DFT results

Task: estimate the PBEsol result for Mn3GeN2 (space group P6_3/mmc).
Answer: density of states within about 0.4 eV of the Fermi energy 0.770 states/eV per atom, spin polarization ratio near the Fermi energy -12.87 % and maximum atom-resolved spin moment 2.474 μB

Q: What does EAM (force field) give for Co2PdFe4 (space group I4mm) (+1.6% biaxial strain in the (110) plane)?
A: The V/N is 12.1 A^3/atom.